Simulation summary

Compound & System & Theory & Remark & log10 of the net rate per site in s⁻¹ at 150 °C, for this reaction in the absence of competing ones & log10 of the net rate per site in s⁻¹ at 250 °C, for this reaction in the absence of competing ones & log10 of the net rate per site in s⁻¹ at 350 °C, for this reaction in the absence of competing ones & log10 of the net rate per site in s⁻¹ at 450 °C, for this reaction in the absence of competing ones \\
\hline
bare TiN(100) & reaction AcOH → OAc* + H* (by O-H scission, with the H going to the surface's N; AcOH = acetic acid), 1.16 nm² cell, gas at 10 Pa & transition-state theory on rev-vdW-DF2//r2SCAN+rVV10 & this method missed its lab check on sticking probabilities; its electronic state is in doubt; the product can fall back, so it assumes a further step that takes 1 s; the saddle may be that of another motion & 4.4 & 1.4 & -0.9 & -2.6 \\